We ran PET-OMat-S (machine-learned potential) on SnPb in Fm-3m and found that its stiffness matrix element C11 is 87.16 GPa, its stiffness matrix element C12 is 15.33 GPa and its stiffness matrix element C44 is -0.19 GPa.
When tetragonal Ru7Ni in #123 is calculated with PET-OMat-S (machine-learned potential), the stiffness matrix element C11 is 447.9 GPa, the stiffness matrix element C12 is 93.64 GPa, the stiffness matrix element C13 is 227.5 GPa, the stiffness matrix element C33 is 380.2 GPa and the stiffness matrix element C44 is 134.1 GPa.
When cubic Ni3Ga in #225 is calculated with DFT (r2SCAN) (remark: doubtful: the cell is unstable against strain in DFT), the stiffness matrix element C11 is 177.7 GPa, the stiffness matrix element C12 is 216.9 GPa and the stiffness matrix element C44 is 142.4 GPa.
We ran PET-OMat-S+D3(BJ) (machine-learned potential) on trigonal Hf2P2S in #164 and found that its stiffness matrix element C11 is 62.01 GPa, its stiffness matrix element C12 is 47.17 GPa, its stiffness matrix element C13 is 74.66 GPa, its stiffness matrix element C33 is 167.3 GPa and its stiffness matrix element C44 is -14.54 GPa.
We ran EAM (force field) on cubic AgCu2Al in #216 and found that its stiffness matrix element C11 is 76.22 GPa, its stiffness matrix element C12 is 108.1 GPa and its stiffness matrix element C44 is 39.73 GPa.
When delta-hafnium dihydride is calculated with DFT (LDA) (remark: doubtful: the cell is unstable against strain in DFT), the stiffness matrix element C11 is 105.6 GPa, the stiffness matrix element C12 is 201.4 GPa and the stiffness matrix element C44 is -44.53 GPa.
When tetragonal SbGa4As5 in #82 is calculated with PET-OMat-S+D3(BJ) (machine-learned potential) (remark: doubtful: the cell is unstable against strain in DFT), the stiffness matrix element C11 is 62.19 GPa, the stiffness matrix element C12 is 51.14 GPa, the stiffness matrix element C13 is 48.07 GPa, the stiffness matrix element C33 is 79.69 GPa and the stiffness matrix element C44 is -1.26 GPa.
We ran DFT-PBEsol on KNa2PS4 in I-42m and found that its stiffness matrix element C11 is 53.50 GPa, its stiffness matrix element C12 is 15.77 GPa, its stiffness matrix element C13 is 15.79 GPa, its stiffness matrix element C33 is 29.37 GPa and its stiffness matrix element C44 is 9.48 GPa.
We ran vdW-DF2 on PbZnSSe in P3m1 (remark: doubtful: the cell is unstable against strain in DFT) and found that its stiffness matrix element C11 is 47.87 GPa, its stiffness matrix element C12 is 25.05 GPa, its stiffness matrix element C13 is 26.65 GPa, its stiffness matrix element C33 is 59.47 GPa and its stiffness matrix element C44 is -14.51 GPa.
When cubic TiGe in #216 is calculated with DFT-PBE (remark: doubtful: the cell is unstable against strain in DFT), the stiffness matrix element C11 is 52.54 GPa, the stiffness matrix element C12 is 65.07 GPa and the stiffness matrix element C44 is -10.42 GPa.
We ran PET-OMAD-S (machine-learned potential) on Hg2PBr in P3m1 and found that its stiffness matrix element C11 is 49.98 GPa, its stiffness matrix element C12 is 46.29 GPa, its stiffness matrix element C13 is 39.61 GPa, its stiffness matrix element C33 is 102.4 GPa and its stiffness matrix element C44 is -5.32 GPa.
We ran PET-OMAD-S (machine-learned potential) on tetragonal Mo4O5 in #87 (remark: doubtful: the cell's symmetry or starting geometry may have kept it from a lower structure) and found that its stiffness matrix element C11 is 163.5 GPa, its stiffness matrix element C12 is 418.2 GPa, its stiffness matrix element C13 is 187.2 GPa, its stiffness matrix element C33 is 495.1 GPa and its stiffness matrix element C44 is -17.93 GPa.
When rhombohedral CaZnO2 in #160 is calculated with rigid-ion Morse (force field), the stiffness matrix element C11 is 111.8 GPa, the stiffness matrix element C12 is 70.10 GPa, the stiffness matrix element C13 is 74.59 GPa, the stiffness matrix element C33 is 203.6 GPa and the stiffness matrix element C44 is -4.38 GPa.
We ran PBE+D3(BJ) on trigonal PbSiN2 in #156 (remark: doubtful: the cell is unstable against strain in DFT) and found that its stiffness matrix element C11 is 262.5 GPa, its stiffness matrix element C12 is 82.77 GPa, its stiffness matrix element C13 is 6.32 GPa, its stiffness matrix element C33 is 70.56 GPa and its stiffness matrix element C44 is -9.53 GPa.
When bcc ruthenium is calculated with DFT (LDA) (remark: doubtful: the cell is unstable against strain in DFT), the stiffness matrix element C11 is 58.98 GPa, the stiffness matrix element C12 is 463.2 GPa and the stiffness matrix element C44 is 198.3 GPa.
When tetragonal PbZn2PSb in #99 is calculated with PET-OMAD-S (machine-learned potential), the stiffness matrix element C11 is 57.24 GPa, the stiffness matrix element C12 is 28.60 GPa, the stiffness matrix element C13 is 40.84 GPa, the stiffness matrix element C33 is 72.01 GPa and the stiffness matrix element C44 is -10.38 GPa.